Simulation summary

(110)-oriented half-Heusler MnPtSb surface, 8.8 Å film by GGA-PBE → surface energy per unit area 0.99 J/m^2